At the r2SCAN level, CoMn in No. 59 shows a density of states within about 0.2 eV of the Fermi level of 1.453 states/eV per atom.
According to PET-MAD-S 1.6 (machine-learned potential), CuSi2Zr in No. 129 has a volume of 15.5 Å³/atom.
At the HSE06+D3(BJ) level, a two-dimensional (2D) nanosheet of ordered In0.5Ga0.5Se (remark: doubtful: the step to a band edge, which was taken from another method's bands, may not hold here) shows an ionization potential of 6.36 eV.
According to HSE06@PBE, GeN4Si2 in No. 6 has a calculated band gap of 5.20 eV.